## Rh3Pt (Cmmm)
HSE06 results
remark: doubtful: it includes the strain energy of another functional's geometry
total-energy difference E − E_I4/mmm: 17.17 meV/atom

## RbCuS (I4/mmm, no. 139), starting from the I$\bar{4}$m2 structure
r2SCAN results
total-energy difference E − E_I4/mmm: 0.00 meV/atom

## indium metal (Cmcm, no. 63)
RPA@r2SCAN results
remark: doubtful: it includes the strain energy of another functional's geometry
total-energy difference E − E_I4/mmm: 10.51 meV/atom

## Ni$_{2}$CuIn (P4/mmm, no. 123)
HSE06 results
remark: doubtful: it includes the strain energy of another functional's geometry
total-energy difference E − E_I4/mmm: 22.00 meV/atom

## Pt$_{2}$CuIn (Fm$\bar{3}$m, no. 225)
PET-OMat-S (machine-learned potential) results
total-energy difference E − E_I4/mmm: 77.19 meV/atom

## MoNi$_{3}$ (P6$_{3}$/mmc, no. 194)
LDA results
remark: doubtful: it includes the strain energy of another functional's geometry
total-energy difference E − E_I4/mmm: 35.94 meV/atom

## titanium trialuminide (P6$_{3}$/mmc, no. 194)
EAM (force field) results
total-energy difference E − E_I4/mmm: 3.10 meV/atom

## CaAl2Si2-type BaMg$_{2}$As$_{2}$
PET-OMAD-S (machine-learned potential) results
total-energy difference E − E_I4/mmm: -22.58 meV/atom